an O vacancy with added N near the interface of amorphous Al2O3 on amorphous InGaZn4O7 (0.1 Å into the amorphous Al2O3 from interface 1) was studied in r2SCAN (remark: one site in one model; shallow levels aren't counted; includes a wider rearrangement of the stack), where its stable charge state at the VBM of amorphous InGaZn4O7 equals 2 e and its stable charge state at the CBM of amorphous InGaZn4O7 equals -1 e.